First-principles data

According to AM05, Ba2NiP2 (space group I4/mmm) (at 3 GPa) has a DOS within ~0.2 eV of EF of 0.931 states/eV per atom, a spin polarization ratio near the Fermi energy of -8.41 % and a largest on-site spin moment of 0.313 Bohr magnetons.

At the PBEsol level, IrCe2Ge (space group P21/m) (on the lattice of La2IrGe) shows a DOS within ~0.2 eV of EF of 2.796 states/eV per atom, a spin polarization ratio near the Fermi energy of 46.84 % and a largest on-site spin moment of 0.353 Bohr magnetons.

According to HSE06, InSc2YP (space group P4/mmm) has a DOS within ~0.2 eV of EF of 0.346 states/eV per atom.

According to HSE06, NiNb5 (space group P4/mmm) has a DOS within ~0.2 eV of EF of 0.803 states/eV per atom.

At the PBEsol level, InPd4Co (space group Cmmm) shows a DOS within ~0.2 eV of EF of 0.895 states/eV per atom, a spin polarization ratio near the Fermi energy of -56.30 %, a VRH shear modulus G of 60.08 GPa, a polycrystalline Young's modulus (Hill) of 162.1 GPa, a largest on-site spin moment of 1.815 Bohr magnetons and a polycrystalline Poisson's ratio ν (Hill average) of 0.349.

At the LDA level, Ru2RhAl3 (space group P4/mmm) shows a DOS within ~0.2 eV of EF of 0.611 states/eV per atom.

According to PBEsol, FePd2Co2 (space group I4mm) has a DOS within ~0.2 eV of EF of 0.831 states/eV per atom, a spin polarization ratio near the Fermi energy of -58.66 %, a VRH shear modulus G of 82.34 GPa, a polycrystalline Young's modulus (Hill) of 218.7 GPa, an elastic constant C11 of 346.4 GPa and an elastic constant C12 of 100.6 GPa.

At the PBEsol level, MnFe2Co4Pt2 (space group P3m1) (-2% biaxial strain in the (0001) plane) shows a DOS within ~0.2 eV of EF of 1.273 states/eV per atom, a spin polarization ratio near the Fermi energy of -33.20 %, a largest on-site spin moment of 2.633 Bohr magnetons, an elastic strain energy of -0.144 meV/atom and an average of the two in-plane principal stresses (tension taken as positive) of -3.319 GPa.

According to N12-SX, AlZnY (space group P63/mmc) (remark: doubtful: the average over energy may be far from the value at the Fermi level itself, and can even change the other way) has a DOS within ~0.2 eV of EF of 0.409 states/eV per atom.

According to SOGGA, PtTiSe4 (space group P2/m) (on the lattice of TiPtS4) has a DOS within ~0.2 eV of EF of 0.335 states/eV per atom.

According to r²SCAN, Au2CuSb4 (space group R-3m) has a DOS within ~0.2 eV of EF of 0.411 states/eV per atom.

At the HSE06+D3(BJ) level, PtMoHfS6 (space group P3m1) shows a DOS within ~0.2 eV of EF of 0.095 states/eV per atom.

At the r2SCAN+D3(BJ) level, AlPbTe3 (space group P-31m) shows a DOS within ~0.2 eV of EF of 0.604 states/eV per atom.

According to PBEsol+D3(BJ), AlBPSb (space group Pm) (remark: doubtful: the k-mesh, or the interpolation on it, may be too coarse) has a DOS within ~0.2 eV of EF of 0.116 states/eV per atom.

According to r²SCAN, Pb2NiBa (space group Cmcm) (+1% uniaxial strain along [100], other dimensions held) has a DOS within ~0.2 eV of EF of 0.651 states/eV per atom, an elastic strain energy of 0.611 meV/atom and an axial stress under uniaxial loading (tensile positive) of 0.670 GPa.

At the PBEsol level, Co4CaSrAs4 (space group I422) shows a DOS within ~0.2 eV of EF of 0.447 states/eV per atom.

At the r²SCAN level, CuV2 (space group Fmmm) shows a DOS within ~0.2 eV of EF of 0.757 states/eV per atom and a mean Fermi velocity ⟨vF⟩ of 3.557 10⁵ m/s.

According to PBEsol, CuSrO2 (space group Cmmm) has a DOS within ~0.2 eV of EF of 0.554 states/eV per atom.

According to PBEsol, LaZr2Sn (space group Cmcm) has a DOS within ~0.2 eV of EF of 1.200 states/eV per atom, a VRH shear modulus G of 22.69 GPa, a polycrystalline Young's modulus (Hill) of 61.01 GPa, a polycrystalline Poisson's ratio ν (Hill average) of 0.345, a longitudinal wave speed cL in a polycrystal of 3.736 km/s and a shear sound speed (polycrystalline) of 1.818 km/s.

At the HSE06 level, MnMo2 (space group I4/mmm) (on the lattice of Nb2Mn) shows a DOS within ~0.2 eV of EF of 0.666 states/eV per atom, a spin polarization ratio near the Fermi energy of 6.56 % and a largest on-site spin moment of 4.022 Bohr magnetons.

According to AM05, Sr2ZrPt3Sb4 (space group P-4m2) has a DOS within ~0.2 eV of EF of 0.446 states/eV per atom.

According to r²SCAN, T′-phase lanthanum cuprate (+2.4% shear strain between [100] and [001]) has a DOS within ~0.2 eV of EF of 0.107 states/eV per atom, an elastic strain energy of 1.210 meV/atom and a stress in shear of 1.123 GPa.

At the r²SCAN level, Ru5HfSi4 (space group P4/mmm) shows a DOS within ~0.2 eV of EF of 0.278 states/eV per atom.

According to HSE03, RuCo2NiAl4 (space group P4/mmm) (+2.4% biaxial strain in the (100) plane) has a DOS within ~0.2 eV of EF of 0.236 states/eV per atom, a spin polarization ratio near the Fermi energy of 8.77 % and a largest on-site spin moment of 1.324 Bohr magnetons.

At the r²SCAN level, Pd5Zr3 (space group P4/mmm) shows a DOS within ~0.2 eV of EF of 0.483 states/eV per atom, a VRH shear modulus G of 49.76 GPa, a polycrystalline Young's modulus (Hill) of 135.3 GPa, an elastic constant C11 of 202.8 GPa, an elastic constant C12 of 159.0 GPa and an elastic constant C13 of 113.7 GPa.

At the PBEsol level, Co6WTa (space group Pmm2) (-1% biaxial strain in the (001) plane) shows a DOS within ~0.2 eV of EF of 0.944 states/eV per atom, a spin polarization ratio near the Fermi energy of -2.07 %, a largest on-site spin moment of 0.595 Bohr magnetons, an elastic strain energy of 3.657 meV/atom and an average of the two in-plane principal stresses (tension taken as positive) of -5.047 GPa.

According to r2SCAN-L, WSnSSe3 (space group Pm) has a DOS within ~0.2 eV of EF of 0.245 states/eV per atom.

According to optB88-vdW, TiVCN (space group R3m) has a DOS within ~0.2 eV of EF of 0.440 states/eV per atom and a mean Fermi velocity ⟨vF⟩ of 4.118 10⁵ m/s.

At the HSE06 level, Cu2HgFrS2 (space group C2/m) shows a DOS within ~0.2 eV of EF of 0.337 states/eV per atom.

At the r²SCAN level, AlZn3La (space group I4mm) (+1.6% uniaxial strain along [110], other dimensions held) shows a DOS within ~0.2 eV of EF of 0.401 states/eV per atom, an elastic strain energy of 1.832 meV/atom and an axial stress under uniaxial loading (tensile positive) of 1.973 GPa.

According to PBEsol, Al2Lu6O (space group Fm-3m) (on the lattice of Lu6In2O) has a DOS within ~0.2 eV of EF of 0.801 states/eV per atom.

At the r²SCAN level, NbHfBa2Se6 (space group P4/mmm) shows a DOS within ~0.2 eV of EF of 0.300 states/eV per atom.